Formula & Space group & Case & Theory & Result \\
\hline
Zn2SSe & P-4m2 & - & DFT-PBE & reciprocal of the direction-averaged inverse hole effective mass 0.296 m_0 \\
Al$_2$Ga$_2$N$_2$PAs & No. 6 & 1 + 1 superlattice & revPBE+D3(BJ) & N(E) within ~0.4 eV of E$_F$ 0.102 states/eV per atom \\
NiVPt & No. 129 & 1 + 1 superlattice & LAK & calculated energy gap 0.00 eV \\
PdAuSn$_4$Bi$_4$ & No. 5 & 1 + 1 superlattice & DFT-PBEsol & V/N 26.3 Å^3/atom \\